Calculated properties

Ge-H bond breaking on germanium with H2O as the attacking species (Ge(GeH3)3-H cluster, aq.) (pure water, 3 explicit water molecules added, direct reaction, no adduct formed) was studied in LC-ωPBE-D3(BJ)/SMD//B3LYP-D4 (remark: this method missed its lab check; ωB97M-V's barriers for Ge and SiGe are far above those from measured etch rates), where its Gibbs free energy barrier at 25 °C (largest rise from the reactants or any preceding minimum) equals 199.7 kJ mol⁻¹ and its common logarithm of the transition-state theory (TST) rate per bond per second in pure water at 25 °C equals -22.2.

Within HSE06-D3(BJ)//r2SCAN+rVV10, the etch step (*Si)2(*SiF)GeF + F(g) → (*Si)2GeF2 + *SiF• (F• breaking the Ge-Si dimer bond, from the Ge side; Ge in place of the reacting Si atom) on Si(100)-(2×1):F with one F on each dimer atom (lateral cell area of 1.18 nm²) (remark: not checked against measurements) is found to have a reaction energy ΔE_r from the isolated reactants to the product of -3.00 eV.

The reaction O-[C4H12NSi]* + MoO2Cl2 → O-MoOCl2(O[C4H12NSi])* at a full inhibitor layer of (dimethylamino)trimethylsilane (bound by SiMe3(NMe2) → SiC4H12N* + CH3*; 0.9 per nm²) on bare amorphous Al2O3 substrate (lateral cell area: 1.11 nm²) was studied in optB88-vdW//r2SCAN+rVV10 (remark: not checked against measurements; one patch of a glass that a learned potential made), where its ΔE, separated reactants → adsorbed products equals -0.85 eV.

The initial uptake of Mo(C6H6)2 after the inhibitor acetic acid (100 Pa; a layer with a one-molecule gap in each cell wherever it stays) on clean TiN(100) vs. a-Al2O3 with 7.2 OH/nm² (under 10 Pa of precursor) was studied in transition-state theory on optB88-vdW//r2SCAN+rVV10 (no better than guessing on published processes) (remark: r2SCAN+rVV10 missed its lab check on sticking probabilities; first steps on ideal surfaces, not a film's selectivity; one patch of a glass that a learned potential made; the slab has a lower form; this approach missed its lab check on selectivity; uptake on Al2O3 is rough; uptake on TiN(100) is rough), where its log10 of the uptake rate on TiN(100) over that on Al2O3 at 250 °C equals -7.5 and its log10 of the uptake rate on TiN(100) over that on Al2O3 at 350 °C equals -6.3.

Within transition-state theory on rev-vdW-DF2//r2SCAN+rVV10 (no better than guessing on published processes), the initial uptake of (benzene)(1,3-cyclohexadiene)ruthenium after the inhibitor butanethiol (100 Pa; a layer with a one-molecule gap in each cell wherever it stays) on bare TiN(100) substrate compared with an amorphous Si3N4 substrate exposing 4.3 NH2 and 4.3 NH sites per nm² (under 10 Pa of precursor) (remark: this method missed its lab check on sticking probabilities; first steps on ideal surfaces, not a film's selectivity; one patch of a glass that a learned potential made; the limits are for a further step that takes 1 s or no time; the slab has a lower form; this approach missed its lab check on selectivity; uptake on Si3N4 may be too low; uptake on TiN(100) is rough) is found to have a lower bound on log₁₀(r_TiN(100)/r_Si3N4) at 150 °C of -35.4, a lower bound on log₁₀(r_TiN(100)/r_Si3N4) at 250 °C of -28.7, a lower bound on log₁₀(r_TiN(100)/r_Si3N4) at 350 °C of -24.1, an upper limit of lg(R_TiN(100)/R_Si3N4) at T = 150 °C of -29.6, an upper limit of lg(R_TiN(100)/R_Si3N4) at T = 250 °C of -21.2 and an upper limit of lg(R_TiN(100)/R_Si3N4) at T = 350 °C of -16.7.

the reaction Mo(HN(CH3)2)(N(CH3)2)(NH)* → Mo(N(CH3)2)(NH)* + HN(CH3)2* on Mo/N-terminated β-Mo2N(001) was studied in optB88-vdW//rev-vdW-DF2 (remark: this method puts whole depositions too far uphill), where its reaction energy at infinite separation of the adsorbed species equals -0.30 eV.

Within HSE06 (relaxed in HSE06), O vacancy in amorphous In–Zn–O with a cation ratio In:Zn of 1:3 (structure 5, 153 atoms per cell, E_F = E_C, μ = ½E(O2)) (remark: a learned potential made the glass; not checked against measurements) is found to have a ΔE_f(min) + ΔE_m(long-range) for charge state +2 of 3.32 eV.

trivalent Si center back-bonded to two Si atoms and one O atom near the Si(001)/SiO2 interface (1.2 Å into the Si from interface 1, total charge 0, reaction: Si-H + HF → Si-F + H2) was studied in HISS + transition-state theory with a kT/h prefactor (remark: one path at one site in one model; not checked against measurements), where its log10(k_reverse [s⁻¹]) at 125 °C, incl. ZPE equals -19.0 and its log10(k_reverse [s⁻¹]) at 400 °C, incl. ZPE equals -5.7.